Computed values

Compound, Theory, Remark, "Standard deviation across samples of the long-range diffusion barrier starting from the lowest-energy site, charge +2 [eV]"
O-vacancy defect in a-In-Ga-Zn-O of metal composition In:Ga:Zn = 1:3:6 (atomic), DFT-r2SCAN, a learned potential made the glass; not checked against measurements, 0.30